At the HSE06 hybrid DFT level, the (110) surface of CaSn2S5 (P-1) (7.7 Å film) shows a surface energy of 0.19 J/m². According to HSE06 hybrid DFT, BaLa2Zn3(110) surface (P4/mmm, #123) (slab thickness = 10.7 Å) has a work function of 2.78 eV.